[HSE06 on r²SCAN geometries] F-43m BP host with tin incorporated at 1.56% of the boron lattice positions (6.7×10²⁰ cm⁻³), periodic array of neutral dopants, at the undoped r2SCAN lattice, no spin-orbit coupling (remark: this method missed its lab check): calculated bandgap shift upon doping, measured between the host-like band edges = -0.096 eV
[r2SCAN] cubic ZnS (F-43m) doped with I on 3.12% of the S sites (8.0×10²⁰ cm⁻³), periodic array of neutral dopants, at the undoped r2SCAN lattice, no spin-orbit coupling (remark: the same calculation in HSE06 missed its lab check): calculated bandgap shift upon doping, measured between the host-like band edges = -0.012 eV
[r²SCAN on r²SCAN+rVV10 geometries] 2H-MoS2 (P63/mmc) with Re on 2% of the Mo sites (3.7×10²⁰ cm⁻³), bulk layered crystal, periodic array of neutral dopants, at the undoped r2SCAN+rVV10 lattice, no spin-orbit coupling (remark: the same calculation in HSE06 missed its lab check): calculated bandgap shift upon doping, measured between the host-like band edges = -0.013 eV
[TASK on r²SCAN geometries] O-substituted cubic BN (F-43m) ([O] = 2.7×10²¹ cm⁻³, 3.12% of N sites), periodic array of neutral dopants, at the undoped r2SCAN lattice, no spin-orbit coupling (remark: the same calculation in HSE06 missed its lab check): calculated bandgap shift upon doping, measured between the host-like band edges = -0.027 eV
[HSE06 on r²SCAN geometries] GaAlAs2 (P-4m2) with Si on 6.25% of the Ga sites (6.8×10²⁰ cm⁻³), ordered alloy, periodic array of neutral dopants, at the undoped r2SCAN lattice, no spin-orbit coupling (remark: this method missed its lab check): calculated bandgap shift upon doping, measured between the host-like band edges = -0.088 eV
[LAK on r²SCAN geometries] Si_Ti-doped TiO2 anatase (I41/amd) at 1.56% Ti-site occupancy (4.6×10^20 cm^-3), periodic array of neutral dopants, at the undoped r2SCAN lattice, no spin-orbit coupling (remark: the same calculation in HSE06 missed its lab check; other states lie between the host-like edges): calculated bandgap shift upon doping, measured between the host-like band edges = 0.006 eV
[LAK on r²SCAN geometries] F-43m CdTe host with lithium incorporated at 3.12% of the cadmium lattice positions (4.5×10²⁰ cm⁻³), periodic array of neutral dopants, at the undoped r2SCAN+rVV10 lattice, no spin-orbit coupling (remark: the same calculation in HSE06 missed its lab check): calculated bandgap shift upon doping, measured between the host-like band edges = 0.057 eV
[LAK on r²SCAN geometries] hexagonal SiC (4H, P6₃mc) containing 7.6×10²⁰ Cd atoms/cm³ in place of 1.56% of the C atoms, periodic array of neutral dopants, site beside 4 Si (hexagonal), at the undoped r2SCAN lattice, site symmetry 3m, no spin-orbit coupling (remark: not checked against measurements; other states lie between the host-like edges): calculated bandgap shift upon doping, measured between the host-like band edges = 0.134 eV
[r2SCAN] Zn2SnO4 (P4122) with Si on 3.12% of the Zn sites (7.7×10²⁰ cm⁻³), periodic array of neutral dopants, site beside 4 O, at the undoped r2SCAN lattice, site symmetry 2, no spin-orbit coupling (remark: the same calculation in HSE06 missed its lab check; another form is close in energy, and other methods may prefer it): calculated bandgap shift upon doping, measured between the host-like band edges = -0.100 eV
[r²SCAN on r²SCAN+rVV10 geometries] 2H-WSe2 (P63/mmc) with 6.25% of the Se atoms replaced by Te (2.0×10²¹ cm⁻³), bulk layered crystal, periodic array of neutral dopants, at the undoped r2SCAN+rVV10 lattice, no spin-orbit coupling (remark: the same calculation in HSE06 missed its lab check): calculated bandgap shift upon doping, measured between the host-like band edges = -0.050 eV
[TASK on r²SCAN+rVV10 geometries] 2H-MoTe2 (space group P63/mmc) with S replacing 1% of the Te atoms (2.6×10²⁰ cm⁻³), bulk layered crystal, periodic array of neutral dopants, at the undoped r2SCAN+rVV10 lattice, no spin-orbit coupling (remark: the same calculation in HSE06 missed its lab check): calculated bandgap shift upon doping, measured between the host-like band edges = -0.003 eV
[r2SCAN] sulfur-doped GaAlAs2 (P-4m2) with [S_As] = 1.4×10²¹ cm⁻³ (6.25% of that sublattice), ordered alloy, periodic array of neutral dopants, at the undoped r2SCAN lattice, no spin-orbit coupling (remark: the same calculation in HSE06 missed its lab check): calculated bandgap shift upon doping, measured between the host-like band edges = -0.010 eV
[HSE06 on r²SCAN geometries] F-43m InP host with boron incorporated at 3.12% of the indium lattice positions (6.1×10²⁰ cm⁻³), periodic array of neutral dopants, at the undoped r2SCAN+rVV10 lattice, no spin-orbit coupling (remark: this method missed its lab check): calculated bandgap shift upon doping, measured between the host-like band edges = -0.152 eV
[TASK on r²SCAN geometries] germanium-doped Zn2SnO4 (P4122) (Ge on 3.12% of Zn sites, 7.7 × 10²⁰ Ge atoms per cm³), periodic array of neutral dopants, site beside 6 O, at the undoped r2SCAN lattice, site symmetry 2, no spin-orbit coupling (remark: the same calculation in HSE06 missed its lab check; another form is close in energy, and other methods may prefer it): calculated bandgap shift upon doping, measured between the host-like band edges = -0.181 eV
[LAK on r²SCAN+rVV10 geometries] 2H-MoS2 (P63/mmc) with Br on 1.56% of the S sites (5.8×10²⁰ cm⁻³), bulk layered crystal, periodic array of neutral dopants, at the undoped r2SCAN+rVV10 lattice, site symmetry m, no spin-orbit coupling (remark: not checked against measurements; another form is close in energy, and other methods may prefer it; other states lie between the host-like edges): calculated bandgap shift upon doping, measured between the host-like band edges = -0.011 eV
[LAK on r²SCAN geometries] Te-substituted Si3Ge (P-4m2, 3.12% of Ge atoms replaced, dopant density 3.8×10²⁰ cm⁻³), ordered alloy, periodic array of neutral dopants, at the undoped r2SCAN lattice, no spin-orbit coupling (remark: the same calculation in HSE06 missed its lab check): calculated bandgap shift upon doping, measured between the host-like band edges = -0.244 eV
[HSE06 on r²SCAN geometries] F-43m CdTe host with chlorine incorporated at 6.25% of the tellurium lattice positions (9.0×10²⁰ cm⁻³), periodic array of neutral dopants, at the undoped r2SCAN+rVV10 lattice, no spin-orbit coupling (remark: this method missed its lab check): calculated bandgap shift upon doping, measured between the host-like band edges = -0.181 eV
[r2SCAN] substitutionally Ti-doped Zn2SnO4 (P4122) (12.5% of Sn sites, 1.5×10²¹ cm⁻³), periodic array of neutral dopants, at the undoped r2SCAN lattice, no spin-orbit coupling (remark: the same calculation in HSE06 missed its lab check; other states lie between the host-like edges): calculated bandgap shift upon doping, measured between the host-like band edges = 0.169 eV
[r2SCAN] F-43m GaP host with oxygen incorporated at 1.56% of the phosphorus lattice positions (3.9×10²⁰ cm⁻³), periodic array of neutral dopants, at the undoped r2SCAN lattice, no spin-orbit coupling (remark: not checked against measurements): calculated bandgap shift upon doping, measured between the host-like band edges = 0.061 eV
[LAK on r²SCAN+rVV10 geometries] 2H-MoS2 (space group P63/mmc) with Se replacing 2.08% of the S atoms (7.7×10²⁰ cm⁻³), bulk layered crystal, periodic array of neutral dopants, at the undoped r2SCAN+rVV10 lattice, no spin-orbit coupling (remark: the same calculation in HSE06 missed its lab check): calculated bandgap shift upon doping, measured between the host-like band edges = -0.008 eV
[LAK on r²SCAN geometries] InSb (F-43m) with N on 1.56% of the Sb sites (2.3×10²⁰ cm⁻³), periodic array of neutral dopants, at the undoped r2SCAN+rVV10 lattice, no spin-orbit coupling (remark: the same calculation in HSE06 missed its lab check; the doped cell's gap is inverted; the doped cell is a semimetal): calculated bandgap shift upon doping, measured between the host-like band edges = -0.420 eV
[TASK on r²SCAN geometries] anatase TiO2 (I41/amd) with Cl on 3.12% of the O sites (1.8×10²¹ cm⁻³), periodic array of neutral dopants, at the undoped r2SCAN lattice, site symmetry m, no spin-orbit coupling (remark: the same calculation in HSE06 missed its lab check): calculated bandgap shift upon doping, measured between the host-like band edges = 0.217 eV
[HSE06 on r²SCAN geometries] F-43m AlAs host with carbon incorporated at 3.12% of the arsenic lattice positions (6.8×10²⁰ cm⁻³), periodic array of neutral dopants, at the undoped r2SCAN lattice, no spin-orbit coupling (remark: this method missed its lab check): calculated bandgap shift upon doping, measured between the host-like band edges = -0.053 eV
[r²SCAN on r²SCAN+rVV10 geometries] 2H-MoS2 (space group P63/mmc) with Te replacing 2.08% of the S atoms (7.7×10²⁰ cm⁻³), bulk layered crystal, periodic array of neutral dopants, at the undoped r2SCAN+rVV10 lattice, no spin-orbit coupling (remark: the same calculation in HSE06 missed its lab check): calculated bandgap shift upon doping, measured between the host-like band edges = -0.034 eV